Calculated properties

[GGA-PBEsol] AuCdSn2 in P-3m1, trigonal: lattice parameter a = 4.489 Å, c-axis length = 5.608 Å
[revPBE] V2CrTa3C6 in P-6, hexagonal: electronic density of states near the Fermi level (within about 0.4 eV) = 0.530 states/eV per atom, alloy formation enthalpy from the P-6 parent compounds VTaC2 and CrTaC2 = -23.40 meV/atom